Computed values

With r²SCAN, we obtain for Er<sub>2</sub>Sn<sub>2</sub>O<sub>7</sub> in Fd-3m a static dielectric constant ε<sub>0</sub> of 19.2.